First-principles data

compound & symmetry & system & method & remark & formation energy E$_{f}$ [eV] \\
\hline
MgMnPd$_{14}$ & P4/mmm, #123 & neutral vacancy on the palladium sublattice (site 4 of 5), 32-atom cell, from the pure elements & DFT-PBEsol & - & 1.55 \\
CaYPd$_{8}$B$_{2}$ & P$\bar{3}$1m, #162 & neutral vacancy on the palladium sublattice (12-fold site), 36-atom cell, from the pure elements & DFT-HSE06 & doubtful: it includes the strain energy of another functional's geometry & 1.84 \\